Simulation summary

Formula, Case, Theory, Remark, net growth per cycle (GPC) of W at 300 °C [atoms/nm²], net growth per cycle (GPC) of W at 400 °C [atoms/nm²]
"thermal ALD of W on W(110) from WCl6, then NH3", "doses: 10 Pa for 2 s then 100 Pa for 10 s, with 5 s purges", a mean-field microkinetic model on optB88-vdW//rev-vdW-DF2 (worse than guessing on published processes), "this model missed its lab check; saturation is unsure, as dense layers rebuild the surface; no growth of W; that may be false, as this functional puts deposition too far uphill", 0.00, -0.011